DFT results

SiGe [Fmmm], -1% biaxial strain in the (001) plane
functional: HSE06 hybrid DFT
calculated band gap: 0.40 eV
measured: Si0.5Ge0.5 (alloy, amorphous): optical gap = 1.43 eV (film, hydrogenated a-Si,Ge:H, about 50 at.% Ge, magnetron sputtered, Tauc plot)

Ti2InC [P63/mmc]
functional: r2SCAN meta-GGA
volume: 15.0 Å³/atom